DFT-HSE06 gives TiVC (I-42d) an energy of formation of -0.68 eV/atom.
DFT-PBEsol gives ScInAl2N4 (Cm) an energy of formation of -1.00 eV/atom.
DFT-HSE06 predicts that Ti3NbV2Bi2 (I4mm) has an energy of formation of -0.06 eV/atom.
SCAN+rVV10 predicts that TiPdZn2 (F-43m) has an energy of formation of -0.47 eV/atom.
DFT-HSE06 predicts that ordered Cd0.8Zn0.2Te (R3m) has an energy of formation of -0.59 eV/atom.
DFT-HSE06 predicts that CaCd3O4 (Pm-3m) (remark: doubtful: it includes the strain energy of another functional's geometry) has an energy of formation of -1.55 eV/atom.
RPA@PBEsol predicts that L12 Mn3Ge (Pm-3m) (remark: doubtful: it includes the strain energy of another functional's geometry) has an energy of formation of -0.07 eV/atom.
MACE-MPA-0 (machine-learned potential) predicts that Ba3O2Se (P-3m1) has an energy of formation of -2.32 eV/atom.